* MgZn6O7 (R3m), +3% biaxial strain in the (0001) plane: PBEsol hole mass (harmonic mean over directions) 0.485 m_e, energy relative to the unstrained cell 15.76 meV/atom, mean in-plane stress, positive in tension 7.141 GPa
* Zr$_3$HfO$_8$ (C222): LAK (remark: doubtful) hole mass (harmonic mean over directions) 1.993 m_e
* zinc-blende GeC, (001) plane strained biaxially by +2%: PBEsol hole mass (harmonic mean over directions) 0.339 m_e, energy relative to the unstrained cell 10.11 meV/atom, mean in-plane stress, positive in tension 6.728 GPa
* WO$_3$ (P1): PBE (remark: doubtful) hole mass (harmonic mean over directions) 2.623 m_e
* MgO, +1.5% strain applied along the [111] axis: PBE hole mass (harmonic mean over directions) 0.849 m_e, energy relative to the unstrained cell 2.065 meV/atom, uniaxial stress, positive in tension 4.831 GPa
* H$_{12}$CuSnN$_2$O$_6$ (P$\bar{1}$), (100) plane strained biaxially by -3%: rev-vdW-DF2 (remark: doubtful) hole mass (harmonic mean over directions) 2.727 m_e
* GaIn$_3$P$_4$ (Cm), (100) plane strained biaxially by -1%: PBE hole mass (harmonic mean over directions) 0.151 m_e, energy relative to the unstrained cell 2.272 meV/atom, mean in-plane stress, positive in tension -1.435 GPa
* AlGa$_2$PAs$_2$ (I$\bar{4}$m2), (100) plane strained biaxially by -3.6%: LDA hole mass (harmonic mean over directions) 0.195 m_e, energy relative to the unstrained cell 30.32 meV/atom, mean in-plane stress, positive in tension -6.355 GPa